Calculated properties

defect complex V_O + 2 F near the heterointerface of an amorphous HfO2 film on amorphous SiO2, a-SiO2 side of interface 1, d = 1.5 Å; DFT-HSE06 (remark: one site in one model; shallow levels aren't counted); stable charge across the gap of amorphous HfO2 0.00 e